| formula | symmetry | system | experimental value | functional | remark | E_surf [J/m^2] |
|---|---|---|---|---|---|---|
| V4C3 | R-3m | (10-11) surface, 10.0 Å film | - | DFT-PBEsol | - | 3.80 |
| zinc-blende AlAs | F-43m | (110) surface, 8.0 Å film | - | DFT-PBEsol | - | 0.80 |
| SrCaInN | Cmcm | (001) surface, 9.9 Å film | - | PET-MAD-S 1.6 (machine-learned potential) | - | 0.66 |
| Nb2VWC3 | R3m | (11-20) surface, 4.6 Å film | - | DFT-r2SCAN | - | 3.01 |
| Co2Ni8Zn (0 0 1) | #12 | 10.6 Å thick film | - | SevenNet-l3i5 (machine-learned potential) | - | 2.49 |
| Ag3Cu2 (1 0 1) | #129 | 5.6 Å thick film | - | EAM (force field) | - | 1.18 |
| SiO2 | P21/c | (001) surface, 12.3 Å film | SiO2 (amorphous): mean surface energy = 0.259 J/m² (296 K, surface in air, HF solution calorimetry) | AM05 | doubtful: it includes the strain energy of another functional's geometry | 0.66 |
| V4W5 (0 1 0) | #12 | 4.3 Å thick film | - | DFT-r2SCAN | - | 3.23 |
| WSiC2 (11-20) | #160 | 7.7 Å thick film | - | PET-OMat-S (machine-learned potential) | - | 1.93 |
| Ta3VW4 | P4/mmm | (110) surface, 4.5 Å film | - | DFT-r2SCAN | - | 3.08 |
| RuCo2GeSi2 | P4mm | (110) surface, 6.1 Å film | - | DFT-HSE06 | doubtful: it includes the strain energy of another functional's geometry | 1.28 |
| PtGe2 | Fm-3m | (110) surface, 10.6 Å film | - | DFT-HSE06 | doubtful: it includes the strain energy of another functional's geometry | 0.81 |